Simulation summary

SiH4* → SiH3* + H* on Cl-precovered, Si-terminated NbSi2(10-12) (9.1 Cl/nm²), lateral cell area: 1.53 nm² by r2SCAN+rVV10//rev-vdW-DF2 (remark: the same calculation in rev-vdW-DF2 missed its lab check on clean surfaces' barriers; the surface itself rearranges; an adsorbed state may be short-lived; the layer has a lower arrangement that the search missed; the layer rearranges into a higher form than its reference, and a lower one may exist; the search may have missed a lower arrangement of the layer; may include a further rebuilding of the surface; the barrier may be far too high, as the top wasn't joined to the reactant; no saddle, as the path falls straight to the products) => activation energy along the proposed path, from the adsorbed reactant 0.54 eV